Calculated properties

4H-CSi, oxygen-titanium pair (O_C–Ti_Si), 4H polytype, charge -1, Cs symmetry, atom: the defect's O, with 2 Si and 1 Ti as neighbours | r²SCAN | single-atom spring constant k_max along the stiffest direction with all other atoms clamped: 34.2 eV/Å² | middle eigenvalue of the on-site force-constant matrix with all other atoms held fixed: 18.7 eV/Å² | minimum principal value of the onsite force-constant tensor Φii (all other atoms clamped): 6.18 eV/Å²